DFT results

Task: estimate the r²SCAN result for cesium gold antimonide (Cs₂AuSb) [Cmcm].
Answer: calculated band gap 1.32 eV